Q: What does r²SCAN give for As on N's site in beta-Si3N4 [P63/m] (on the N site with 3 Si neighbours at a mean 1.74 Å, net spin 0 μB at charge -2 and 1 μB at charge -3) (remark: it has rearranged away from the named sites; one charge is never the lowest (negative U))?
A: The mass-weighted displacement ΔQ between the charge states (-2/-3) is 5.15 amu^½ Å and the largest displacement of an atom between the charge states (-2/-3) is 0.43 Å.

Task: estimate the HISS result for Si-site Cu (Cu_Si) in 4H-SiC (on the hexagonal site of Si, net spin 1 μB at charge -2 and 0 μB at charge -3).
Answer: mass-weighted displacement ΔQ between the charge states (-2/-3) 0.52 amu^½ Å and largest displacement of an atom between the charge states (-2/-3) 0.06 Å

Q: What does HSE give for Ni on Hf's site in monoclinic HfO2 [P21/c] (net spin 2 μB at charge -2 and 1 μB at charge -3)?
A: The mass-weighted displacement ΔQ between the charge states (-2/-3) is 7.68 amu^½ Å and the largest displacement of an atom between the charge states (-2/-3) is 0.91 Å.

Q: What does HISS give for the In–B complex (In_Si–B_Si) in Si (net spin 0 μB at charge 0 and 1 μB at charge -1) (remark: the spin is unsure)?
A: The mass-weighted displacement ΔQ between the charge states (0/-1) is 3.23 amu^½ Å and the largest displacement of an atom between the charge states (0/-1) is 0.28 Å.

Q: What does DD-r²SCAN give for an interstitial Pt atom (Pt_i) in GaN (net spin 0 μB at charge +4 and 1 μB at charge +3) (remark: one charge is never the lowest (negative U))?
A: The mass-weighted displacement ΔQ between the charge states (+4/+3) is 2.42 amu^½ Å and the largest displacement of an atom between the charge states (+4/+3) is 0.22 Å.

Q: What does HISS give for Si-site Cd (Cd_Si) in quartz (SiO2) [No. 154] (net spin 4 μB at charge +2 and 3 μB at charge +1, in a metastable form at charge +1) (remark: the same atoms are lower as another defect; the spin is unsure)?
A: The mass-weighted displacement ΔQ between the charge states (+2/+1) is 4.12 amu^½ Å and the largest displacement of an atom between the charge states (+2/+1) is 0.31 Å.